C14 ZrAl2, neutral interstitial C atom, in the aluminum-rich limit, using a cell of 36 atoms / PBE / formation energy E_f: 1.78 eV
ScZnInO4 (R3m), neutral In monovacancy, 28-atom supercell, elemental reference states / PBEsol / formation energy E_f: 8.77 eV
In6AlAs7 (P1), neutral As monovacancy (site 5 of 7), 28-atom supercell, elemental reference states / SCAN (remark: doubtful: it includes the strain energy of another functional's geometry) / formation energy E_f: 2.60 eV
HfVN2 (P-6m2), neutral Hf self-interstitial, 32-atom supercell, elemental reference states / PBEsol / formation energy E_f: 4.72 eV